First-principles data

According to HSE06, a neutral Ta-on-Li antisite in LiSr3TaO6 (R-3c) (44-atom cell) has a calculated largest energy gap near the Fermi level of 3.420 eV, a calculated HOMO-LUMO gap of 1.114 eV, a total magnetic moment per cell of 2 Bohr magnetons and a largest atomic spin magnetic moment of 0.678 Bohr magnetons.
According to LDA, selenium at the sulfur position (Se_S) (5-fold site) in In3S4 (#2) (1-in-20 replacement) (remark: doubtful: it includes the strain energy of another functional's geometry) has a substitutional energy of 0.37 eV.
According to PBEsol, a (10-10) surface slab of InCu (thickness ~11 Å, Sn replacing the outermost In atoms) has a mean nearest-neighbour distance of 2.596 angstrom, a vertical height h between the lowest and highest atoms of 9.339 angstrom and a nearest-neighbor distance between a substituted site and the rest of the film of 2.652 angstrom.
According to LDA, the (110) facet of CdMgSSe (#31) (slab thickness = 10.8 Å) (remark: doubtful: it includes the strain energy of another functional's geometry) has a surface energy of 0.48 J/m2.
According to LDA, SnK2SeTe (#11) has a direction-averaged hole mass mh (harmonic mean) of 0.414 m₀.
At the MACE-MPA-0 (machine-learned potential) level, Zn5Pt6Mn (#65) (remark: not the ground state) shows a G_VRH of 68.77 GPa, an E_Hill of 183.2 GPa, a Voigt-Reuss-Hill Poisson ratio ν_VRH of 0.332, a longitudinal wave speed cL in a polycrystal of 4.320 km s⁻¹, a transverse sound velocity vt of the polycrystalline aggregate of 2.165 km s⁻¹ and a Debye temperature from elastic wave velocities of 295.5 K.
At the TASK level, cubic perovskite VCsF3 shows a largest atomic spin magnetic moment of 2.793 Bohr magnetons.
According to r2SCAN, a neutral gallium-site vacancy (V_Ga) in Ga4Cu3La (#123) (32 atoms/cell) has a density of states within about 0.4 eV of the Fermi energy of 0.426 states/eV per atom.
At the MS0 level, neutral hydrogen at an interstitial site (H_i) in Cd8S7Se (#160) (48 atoms per supercell, pure elements as reference) (remark: doubtful: it includes the strain energy of another functional's geometry) shows a formation energy E_f of 1.91 eV.
According to r2SCAN, a neutral tin-on-titanium antisite (Sn_Ti) (next to 4 S and 2 Se) in a sheet of SnTiS3Se (36 atoms/cell) (remark: doubtful) has an EA of 5.64 eV.
At the HSE06 level, Ag substituting for Ir in NbIr (P4/mmm) (1 in 16) shows a substitutional energy of 1.71 eV.
At the PBEsol level, NiAgCu2 (R-3m) shows a volume of 12.5 A^3/atom.